Q: What does DFT-r2SCAN give for Y8NiZn2 in C2/m, #12?
A: The G is 21.0 GPa, the modulus of elasticity is 55.5 GPa, the Poisson's ratio is 0.32, the ρ is 5.11 g/cm^3, the bulk modulus is 51.2 GPa and the universal anisotropy is 2.5.

Q: What does DFT-r2SCAN give for La4ZnGeO in Cmcm?
A: The Fermi-level DOS projected onto La 5d orbitals (per eV per La atom) is 1.07, the Fermi-level DOS projected onto La 4f orbitals (per eV per La atom) is 0.14, the Fermi-level DOS projected onto Zn 3d orbitals (per eV per Zn atom) is 0.015, the Fermi-level DOS projected onto Ge 4s orbitals (per eV per Ge atom) is 0.010, the Fermi-level DOS projected onto Ge 4p orbitals (per eV per Ge atom) is 0.17 and the Fermi-level DOS projected onto O 2p orbitals (per eV per O atom) is 0.028.

Q: What does DFT-r2SCAN give for Y6NiRh in Pmc21, #26?
A: The Vzz at the Ni nucleus is 6.26 ×10²¹ V/m², the EFG asymmetry parameter η at the Ni site is 0.45, the modulus of the nickel nuclear quadrupole coupling e²Qq/h is 24.5 MHz, the highest NQR transition frequency for Ni is 12.7 MHz, the Vzz at the Rh nucleus is 11.9 ×10²¹ V/m² and the EFG asymmetry parameter η at the Rh site is 0.54.

Task: estimate the r2SCAN+U+rVV10 result for CrI2 in Cmc21.
Answer: distance to the convex hull 0.0 meV per atom, ρ 5.02 g/cm^3 and formation energy with SOC -0.553 eV atom⁻¹
In experiments on it, the formation enthalpy is -159 kJ/mol (orthorhombic). In experiments on CrI2 (phase not stated), the density is 5.2 g/cm³.